DFT results

CdZnSe2 (space group P3m1)
functional: WC
volume: 25 Å³ per atom

SnGeSeTe (space group P4/mmm)
functional: LDA
formation energy: -0.2 eV per atom